Simulation summary

Ge2La3Ru [Pnma, #62] | r2SCAN meta-GGA | net magnetization 0.00 μB per atom
CoMn2 (001) surface [I4/mmm, #139] | r2SCAN meta-GGA | WF 3.98 eV